Simulation summary

* a shorted capacitor of polar (Pca21) Hf0.5Zr0.5O2 (111) between Rh(111) electrodes, 6 cation planes thick, ordered alloy, fcc Rh strained to fit the film, abrupt single-domain model, polarization counted from cubic fluorite, with 1/2 H added for each outermost cation at its top interface, polarized toward the top interface, at the interface that the polarization points away from: r2SCAN+rVV10 (remark: not checked against measurements) surface density of contacts between the film's Hf and the electrode's Rh 15.5 per nm², d_min(Hf_film–Rh_electrode) 2.95 Å, average Hf(film)–Rh(electrode) contact distance 3.39 Å